Simulation summary

We ran r2SCAN on AuSbO<sub>2</sub> [C2/m] and found that its calculated energy gap is 1.82 eV.

We ran PBEsol on a two-dimensional (2D) nanosheet of CoCrS<sub>2</sub>Br<sub>2</sub> (-1% uniaxial strain along a shortest lattice vector) (remark: doubtful: the gap is so narrow that the bands may be crossed or inverted) and found that its calculated energy gap is 0.13 eV.